- cation-codoped polar orthorhombic ZrO2 containing Ba (3.12% of cation sites) and Nb (6.25% of cation sites), σ = 0, one Zr29Nb2BaO64 SQS supercell, coherent polarization reversal with polar/spacer layer exchange: r2SCAN+rVV10 anion switching displacement relative to the cations (mean) 0.579 angstrom, effective charge per anion over the polarization reversal path -1.97 e
- ScAl (space group Pm-3m, #221), He bound to the Al vacancy, He coordinated by 8 Sc and 6 Al, vacancy formation energy included, He referenced to He gas and removed Al to elemental Al: RPBE on rescaled r2SCAN geometries (remark: not checked against measurements) solution energy without ZPE correction 2.74 eV, impurity solution energy after r2SCAN zero-point correction 2.79 eV
- Ga DB backed by three N atoms near the interface of SiO2 with the polar faces of Al0.25Ga0.75N, 0.6 Å into the Al0.25Ga0.75N from interface 1, the metal face, (0001), of Al0.25Ga0.75N against SiO2, total charge 0, reaction: among the atoms of Ga-H + HF, a step that breaks Ga-H and O-H and forms Al-F, Ga-O, Ga-O and H-H: HSE06 + transition-state theory with a kT/h prefactor (remark: one path at one site in one model; a more direct path may be much lower; may include a change elsewhere in the stack; more than one step, with one saddle converged; not checked against measurements) log₁₀ of the forward reaction rate (s⁻¹) including zero-point energy at 125 °C 3.2, log₁₀ of the forward reaction rate (s⁻¹) including zero-point energy at 400 °C 7.4, zero-point-corrected log10 of the reverse reaction rate in s⁻¹ at 125 °C 9.8, zero-point-corrected log10 of the reverse reaction rate in s⁻¹ at 400 °C 11.3
- beta-Ga2O3 (space group C2/m), Ca on Ga's site next to interstitial Li, charge +1, spin 1/2, on the Ga site with 6 O at a mean 2.00 Å, about C1 symmetry, nucleus: Ga with 6 O at 1.94 to 2.07 Å, 2.07 Å from the atom with the most spin: r2SCAN on HSE06 geometries ⁶⁹Ga quadrupole coupling constant 14.2 MHz, Voronoi atomic spin population ρ -0.006 electrons
- one osmium atom adsorbed on a graphene sheet: rev-vdW-DF2 (remark: the same calculation in r2SCAN+rVV10 missed its lab check on metal adatoms) adatom adsorption energy E_ads (gas-phase atom as zero, negative if bound) -1.162 eV
- amorphous GeS2 network, reaction Ge-S + H2 → Ge-H + H-S of one molecule with one Ge-S bond, for one representative 2.26 Å Ge–S bond, attacked Ge coordinated by 4 S, leaving S by 2 Ge, Ge–S–Ge angle 83°: transition-state theory on r2SCAN+rVV10 (remark: not checked against measurements; a learned potential made the glass; may be several orders of magnitude too high; no tunnelling or back reaction) log10 of the rate constant in s⁻¹ from the pre-reaction complex at 25 °C -24.3, base-10 logarithm of the per-bond reaction rate in s⁻¹ under equilibrium with the gas phase (p = 1 bar, T = 25 °C) -27.7
- BAs (F-43m) with Se on 1.56% of the As sites (5.7×10²⁰ cm⁻³), periodic array of neutral dopants, at the undoped r2SCAN lattice, no spin-orbit coupling: LAK on r2SCAN geometries (remark: not checked against measurements) number of delocalised electrons contributed per dopant 1
- amorphous In-Ga-Zn-O (In:Ga:Zn = 10:1:1), O atom (bonded to 3 In at 2.07 to 2.19 Å), defect-free, melt-quenched sample 5: r2SCAN with semicore states (remark: such values missed their lab check; a learned potential made the glass) ¹⁷O quadrupole coupling C_Q (eQV_zz/h) 5.12 MHz